DFT results

According to ωB97M-V//PBE0-D3(BJ), the gas-phase reaction InH2(NCO) → InH2 + NCO (remark: not checked against measurements) has a bond dissociation enthalpy at 298 K of 395.2 kJ/mol, a Gibbs energy of reaction at 298 K and 1 bar of 352 kJ/mol, a Gibbs energy of reaction at 500 K and 1 bar of 322 kJ/mol and a Gibbs energy of reaction at 700 K and 1 bar of 292 kJ/mol.